First-principles data

According to r2SCAN, cubic La₄CoZn (F-43m) has a number of electrons outside the atoms per formula unit of 0.07. At the r2SCAN level, tetragonal Sc₉Mg₅Ni₄ (P4/mmm) shows a number of electrons outside the atoms per formula unit of 0.31. According to r2SCAN, monoclinic CaMg₃Zn₃ (P2₁/m) has a number of electrons outside the atoms per formula unit of 0.10. At the r2SCAN level, hexagonal Sc₃AlO (P6₃/mmc) shows a number of electrons outside the atoms per formula unit of 0.10.